DFT results

Compound  Case  Theory  Remark  Result
amorphous In-Ga-Zn oxide (In:Ga:Zn = 3:1:1)  In atom (bonded to 6 O; 3.60 Å from the defect) at interstitial H (charge -1; as a hydroxyl; nearest metals Ga at 2.5 Å, In at 2.7 Å, Ga at 2.7 Å, In at 2.9 Å and Ga at 3.1 Å)  HSE06 on r2SCAN geometries  such values missed their lab check, which had only other elements; a learned potential made the glass; it may ionize in a larger cell; metals trap two of the electrons, and in HSE06 such forms are almost never as stable as charge +1; includes a lasting rearrangement of the glass  ¹¹⁵In C_Q -201 MHz
amorphous indium gallium zinc oxide with an atomic ratio of In:Ga:Zn = 10:1:1  In atom (bonded to 6 O at 2.07 to 2.46 Å) (the higher in coupling of 2 such), defect-free, quenched sample 7  LAK on r2SCAN geometries  such values missed their lab check, which had only other elements; a learned potential made the glass  ¹¹⁵In C_Q -260 MHz
amorphous In-Ga oxide (In:Ga = 2:1)  In atom (bonded to 6 O at 2.09 to 2.48 Å), defect-free, quenched sample 8  r2SCAN with semicore states  such values missed their lab check, which had only other elements; a learned potential made the glass  ¹¹⁵In C_Q 280 MHz
amorphous In-Ga oxide (In:Ga = 3:1)  In atom (bonded to 5 O; 3.93 Å from the defect) at interstitial H (charge -1; as a hydroxyl; nearest metals In at 2.5 Å, In at 2.6 Å, In at 2.8 Å, In at 3.0 Å and In at 3.3 Å)  DFT (r2SCAN)  such values missed their lab check, which had only other elements; a learned potential made the glass; it may ionize in a larger cell; metals trap two of the electrons, and in HSE06 such forms are almost never as stable as charge +1  ¹¹⁵In C_Q -150 MHz; EFG tensor asymmetry 0.85